We ran r²SCAN+rVV10 on the ligand transfer F* + PCl3 → Cl* + PFCl2, which hands Cl to a top Zn atom (originally bonded to 4 F and 1 O) on fluorinated wz-ZnO(10-10), 11.9 F nm⁻² (cell area 1.34 nm²) (remark: the surface is metastable, as it has a lower form) and found that its Bader charge on the reacting F atom in the transition state is -0.74 e, its Bader charge on the reacting P atom in the transition state is 1.77 e and its Bader charge on the reacting Cl atom in the transition state is -0.49 e.